First-principles data

crystal & case & method & remark & ¹⁷O NMR quadrupolar coupling parameter C_Q [MHz] \\
\hline
In-Ga-Zn oxide (amorphous, 3:1:1 metal atomic ratio) & O atom (bonded to 2 In, 1 Ga and 1 Zn; 3.55 Å from the defect) at an O vacancy (charge +2; the missing O was bonded to 2 In, 1 Ga and 1 Zn; nearest metals Zn at 2.1 Å, In at 2.4 Å, Ga at 2.5 Å, In at 2.7 Å and Zn at 3.3 Å) & HSE06 on r2SCAN geometries & such values missed their lab check; a learned potential made the glass; includes a lasting rearrangement of the glass & -1.84 \\